{"compound": "LaNiCuGa", "space_group": "R3m", "system": "+3% uniaxial strain along [1-100], other dimensions held", "method": "HSE03", "density of states within about 0.2 eV of the Fermi energy [states/eV per atom]": 0.644, "average Fermi velocity [10⁵ m/s]": 4.261, "elastic strain energy [meV/atom]": 7.018, "axial stress under uniaxial loading (tensile positive) [GPa]": 3.819}
{"compound": "tetragonal InPd6Ta", "space_group": "P4/mmm, #123", "method": "r2SCAN+SOC", "density of states within about 0.2 eV of the Fermi energy [states/eV per atom]": 0.139}
{"compound": "hexagonal TiNbCN", "space_group": "P-6m2, #187", "method": "LAK", "density of states within about 0.2 eV of the Fermi energy [states/eV per atom]": 0.443}
{"compound": "rhombohedral Ga3RuCa2", "space_group": "R-3m, #166", "method": "LDA", "density of states within about 0.2 eV of the Fermi energy [states/eV per atom]": 0.604}
{"compound": "tetragonal PtCo2Ti", "space_group": "P4/mmm, #123", "method": "LDA (VWN)", "density of states within about 0.2 eV of the Fermi energy [states/eV per atom]": 1.010, "average Fermi velocity [10⁵ m/s]": 2.324, "spin polarization near EF [%]": -53.80, "largest atomic spin magnetic moment [μB]": 1.014}
{"compound": "orthorhombic AlGaTaTi", "space_group": "Pmmm, #47", "method": "TPSS", "density of states within about 0.2 eV of the Fermi energy [states/eV per atom]": 0.548, "average Fermi velocity [10⁵ m/s]": 5.126}
{"compound": "orthorhombic CuSrO2", "system": "+1.2% shear deformation between [010] and [001]", "method": "HSE06", "density of states within about 0.2 eV of the Fermi energy [states/eV per atom]": 0.129, "elastic strain energy [meV/atom]": 0.508, "σ_shear [GPa]": 0.948}
{"compound": "NbRh", "space_group": "P4/mmm", "system": "-0.8% biaxial strain in the (100) plane", "method": "HSE06", "density of states within about 0.2 eV of the Fermi energy [states/eV per atom]": 0.679, "average Fermi velocity [10⁵ m/s]": 7.199, "elastic strain energy [meV/atom]": 3.386, "average in-plane stress (tensile positive) [GPa]": -4.436}
{"compound": "hexagonal Ni2Ge (dinickel germanide)", "space_group": "P6_3/mmc, #194", "system": "+2% (0001) biaxial strain, out-of-plane dimension fixed", "method": "HSE06", "density of states within about 0.2 eV of the Fermi energy [states/eV per atom]": 0.432, "elastic strain energy [meV/atom]": 13.86, "average in-plane stress (tensile positive) [GPa]": 9.065}
{"compound": "tetragonal MoW2Ta2", "space_group": "I4mm, #107", "method": "MS-B86bl", "density of states within about 0.2 eV of the Fermi energy [states/eV per atom]": 0.502}
{"compound": "orthorhombic Pd5PtGeSi2", "space_group": "Amm2, #38", "method": "HSE06", "density of states within about 0.2 eV of the Fermi energy [states/eV per atom]": 0.152}
{"compound": "C5Sn3", "space_group": "R3m", "method": "HSE06", "density of states within about 0.2 eV of the Fermi energy [states/eV per atom]": 0.088}
{"compound": "CaMg2Ag2", "space_group": "I4/mmm", "system": "-1% biaxial strain in the (100) plane", "method": "PBEsol", "density of states within about 0.2 eV of the Fermi energy [states/eV per atom]": 0.495}
{"compound": "CoPdNi4", "space_group": "P3m1", "method": "HSE06", "density of states within about 0.2 eV of the Fermi energy [states/eV per atom]": 0.336, "spin polarization near EF [%]": -31.62, "largest atomic spin magnetic moment [μB]": 2.041}
{"compound": "cubic Zn4MoZr", "space_group": "F-43m, #216", "system": "+1% (111) biaxial strain, out-of-plane dimension fixed", "method": "rMS-RPBEl", "density of states within about 0.2 eV of the Fermi energy [states/eV per atom]": 0.469, "elastic strain energy [meV/atom]": 1.678, "average in-plane stress (tensile positive) [GPa]": 3.064}
{"compound": "orthorhombic CoPtIrTi", "space_group": "Pmmm, #47", "method": "PBEsol", "density of states within about 0.2 eV of the Fermi energy [states/eV per atom]": 0.625, "average Fermi velocity [10⁵ m/s]": 3.984, "Voigt–Reuss–Hill shear modulus [GPa]": 168.7, "E_Hill [GPa]": 421.2, "Poisson's ratio νH in the Hill approximation": 0.248, "longitudinal acoustic velocity (polycrystalline average) [km s⁻¹]": 5.717}
{"compound": "tetragonal Sn2GaPtBa", "space_group": "I4mm, #107", "method": "HSE06", "density of states within about 0.2 eV of the Fermi energy [states/eV per atom]": 0.292}
{"compound": "orthorhombic LiAgRh4", "space_group": "Pmmm, #47", "method": "HSE06", "density of states within about 0.2 eV of the Fermi energy [states/eV per atom]": 0.653}
{"compound": "hexagonal Mo2W3C5", "space_group": "P-6m2, #187", "method": "r2SCAN", "density of states within about 0.2 eV of the Fermi energy [states/eV per atom]": 0.162}
{"compound": "MgPtP", "space_group": "P-6m2", "method": "TM", "density of states within about 0.2 eV of the Fermi energy [states/eV per atom]": 0.328, "average Fermi velocity [10⁵ m/s]": 8.588}
{"compound": "hexagonal TiTaGe", "space_group": "P-62m, #189", "method": "BLYP", "remark": "doubtful: the average over energy may be far from the value at the Fermi level itself, and can even change the other way", "density of states within about 0.2 eV of the Fermi energy [states/eV per atom]": 0.801}
{"compound": "tetragonal Al2AgZr", "space_group": "P4/mmm, #123", "method": "LDA (VWN)", "density of states within about 0.2 eV of the Fermi energy [states/eV per atom]": 0.394, "average Fermi velocity [10⁵ m/s]": 5.721}
{"compound": "cubic Cu3AsS4", "space_group": "P-43m, #215", "system": "+1% equibiaxial strain in (111)", "method": "optB86b-vdW", "density of states within about 0.2 eV of the Fermi energy [states/eV per atom]": 0.335}
{"compound": "trigonal Mo3TiC2Sn2", "space_group": "P3m1, #156", "system": "constrained to the Nb3TiC2Sn2 lattice", "method": "SCAN", "density of states within about 0.2 eV of the Fermi energy [states/eV per atom]": 0.549}